{"compound": "RbCaIrH6", "space_group": "#216", "method": "DFT (PBEsol)", "bulk modulus [GPa]": 38}
{"compound": "Mo2STe3", "space_group": "#164", "system": "-3% (0001) biaxial strain", "method": "BEEF-vdW", "lowest optical phonon at the zone centre (negative if imaginary) [cm⁻¹]": 13.18}
{"compound": "HgSb2S4", "space_group": "#12", "method": "GW (G₀W₀@r2SCAN)", "calculated band gap [eV]": 1.8}
{"compound": "PtNi3O6", "space_group": "R3", "system": "+2% biaxial strain in the (0001) plane", "method": "r2SCAN+rVV10", "volume [Å³/atom]": 10}
{"compound": "Mg2YSi2", "space_group": "#123", "system": "+1.6% biaxial strain parallel to (001), zero out-of-plane strain", "method": "hybrid DFT (HSE06)", "density of states within about 0.2 eV of the Fermi level [states/eV per atom]": 0.264, "energy relative to the unstrained cell [meV/atom]": 5.673, "mean in-plane stress, positive in tension [GPa]": 2.743}
{"compound": "wurtzite BeSe", "system": "+1.5% [1-100]/[11-20] shear strain", "method": "DFT (r2SCAN)", "lowest optical phonon at the zone centre (negative if imaginary) [cm⁻¹]": 100.7, "mean lattice thermal conductivity at 300 K [W/(m K)]": 82.89, "lattice thermal conductivity across the c axis at 300 K [W/(m K)]": 83.39, "lattice thermal conductivity along the c axis at 300 K [W/(m K)]": 81.90, "mean lattice thermal conductivity at 300 K with a single isotope of each element [W/(m K)]": 190.7}
{"compound": "SnAgIn", "space_group": "#129", "method": "r2SCAN+SOC", "volume [Å³/atom]": 23}
{"compound": "ScAlN2", "space_group": "#115", "method": "evGW0@r2SCAN", "calculated smallest direct gap [eV]": 4.555}
{"compound": "Ag2Zn2In2TeSe5", "space_group": "#1", "method": "DFT-LDA", "remark": "doubtful: it includes the strain energy of another functional's geometry", "formation energy [eV/atom]": -0.4}
{"compound": "Ba2Ag2SeTeF2", "space_group": "#99", "system": "+3% biaxial strain parallel to (100), zero out-of-plane strain", "method": "PET-MAD-S 1.6 (machine-learned potential)", "lowest optical phonon at the zone centre (negative if imaginary) [cm⁻¹]": 41.93}
{"compound": "CsRb3Se2", "space_group": "#115", "system": "fixed CsRb3S2 cell", "method": "HSEsol", "calculated band gap [eV]": 2.7}
{"compound": "NiAlGe", "space_group": "#216", "system": "+2.4% axial strain in the [110] direction", "method": "r2SCAN+SOC", "volume [Å³/atom]": 15}